Computed values

[transition-state theory on ωB97M-V//r2SCAN+rVV10] methylated a-SiO2 slab modeling SiOCH, bearing 2.8 Si-CH3 groups and 1.4 OH groups per nm², reaction C3H9Si* + HNMe2 → C5H15NSi + H* (HNMe2 = dimethylamine) at a full inhibitor layer of (dimethylamino)trimethylsilane (bound by SiMe3(NMe2) + H* → SiC3H9* + C2H7N; 0.7 per nm²), A = 1.45 nm², P = 10 Pa (remark: r2SCAN+rVV10 missed its lab check on layers' densities and losses; a higher saddle may lie on the way; one patch of a glass that a learned potential made; the slab may have a lower form): Arrhenius activation energy of the reaction from the adsorbed state (250 °C) = 1.10 eV, log10 of the rate constant of the reaction from the adsorbed state in s⁻¹ (250 °C) = -0.3, log10 of the reverse rate constant in s⁻¹ (250 °C) = 7.3, log10 of the reaction probability per collision (250 °C) = -13.2
[transition-state theory on rev-vdW-DF2//r2SCAN+rVV10] clean (110) facet of W, reaction Mo(PhEt)2 → C16H19Mo* + H* (by C-H scission; Mo(PhEt)2 = bis(ethylbenzene)molybdenum) at a full inhibitor layer of aniline (bound by aniline → C6H6N* + ½ H2; 2.7 per nm²), A = 1.48 nm², P = 10 Pa (remark: not checked against measurements; with estimated vibrations): Arrhenius activation energy of the reaction from the adsorbed state (250 °C) = 0.87 eV, log10 of the rate constant of the reaction from the adsorbed state in s⁻¹ (250 °C) = 3.3, log10 of the reverse rate constant in s⁻¹ (250 °C) = 4.2
[transition-state theory on optB88-vdW//r2SCAN+rVV10] bare Cu(111), reaction Co(CO)3(NO) → Co(CO)2(NO)* + CO* at a full inhibitor layer of aniline (bound by aniline → C6H6N* + ½ H2; 5.4 per nm²), less one molecule per cell,, 1.48 nm² cell, gas at 10 Pa (remark: not checked against measurements; the top may be a constrained point on the way into the layer; with estimated vibrations): Arrhenius activation energy of the reaction from the adsorbed state (250 °C) = 1.82 eV, log10 of the rate constant of the reaction from the adsorbed state in s⁻¹ (250 °C) = -5.0, log10 of the reverse rate constant in s⁻¹ (250 °C) = 10.6, log10 of the forward rate per site in s⁻¹, ignoring the reverse reaction (250 °C) = -14.8
[transition-state theory on HSE06-D3(BJ)//r2SCAN+rVV10] a-HfO2 (6.7 OH/nm²), reaction HfCl4 → HfCl3* + Cl* at a full inhibitor layer of benzoic acid (bound by PhCOOH + OH* → C7H5O2* + H2O; 5.0 per nm²), A = 1.19 nm², P = 10 Pa (remark: not checked against measurements; a higher saddle may lie on the way; one patch of a glass that a learned potential made; with estimated vibrations): Arrhenius activation energy of the reaction from the adsorbed state (250 °C) = 2.60 eV, log10 of the rate constant of the reaction from the adsorbed state in s⁻¹ (250 °C) = -14.0, log10 of the reverse rate constant in s⁻¹ (250 °C) = 10.0, log10 of the forward rate per site in s⁻¹, ignoring the reverse reaction (250 °C) = -22.3
[transition-state theory on optB88-vdW//r2SCAN+rVV10] NH-terminated TiN(111) (a full NH monolayer on the sites of the next N layer), reaction N-H* + MoF6 → N-MoF5* + HF, A = 0.93 nm², P = 10 Pa (remark: r2SCAN+rVV10 missed its lab check on sticking probabilities; crowded by its periodic images; the adsorbed molecule is an ion): Arrhenius activation energy of the reaction from the adsorbed state (250 °C) = 1.70 eV, log10 of the rate constant of the reaction from the adsorbed state in s⁻¹ (250 °C) = -5.6
[transition-state theory on rev-vdW-DF2//r2SCAN+rVV10] clean (0001) facet of Ru, reaction NiCp2 → C10H9Ni* + H* (by C-H scission; NiCp2 = bis(cyclopentadienyl)nickel) at a full inhibitor layer of (dimethylamino)trimethylsilane (bound by SiMe3(NMe2) → SiC5H14N* + ½ H2; 1.9 per nm²), A = 1.57 nm², P = 10 Pa (remark: not checked against measurements; from a constrained structure, not a true saddle; the inhibitors move aside, over an unknown barrier; the top may be a constrained point on the way into the layer; with estimated vibrations): Arrhenius activation energy of the reaction from the adsorbed state (250 °C) = 0.78 eV, log10 of the rate constant of the reaction from the adsorbed state in s⁻¹ (250 °C) = 4.5, log10 of the reverse rate constant in s⁻¹ (250 °C) = 0.5, log10 of the reaction probability per collision (250 °C) = -9.1
[transition-state theory on rev-vdW-DF2//r2SCAN+rVV10] clean (111) facet of Pt, reaction Hf(NMe2)4 → C8H23HfN4* + H* (by C-H scission; Hf(NMe2)4 = tetrakis(dimethylamido)hafnium) at a full inhibitor layer of acetic acid (bound by AcOH → C2H3O2* + ½ H2; 7.2 per nm²), less one molecule per cell,, A = 1.67 nm², P = 10 Pa (remark: not checked against measurements; from a constrained structure, not a true saddle; with estimated vibrations): Arrhenius activation energy of the reaction from the adsorbed state (250 °C) = 1.60 eV, log10 of the rate constant of the reaction from the adsorbed state in s⁻¹ (250 °C) = -2.4, log10 of the reaction probability per collision (250 °C) = -14.3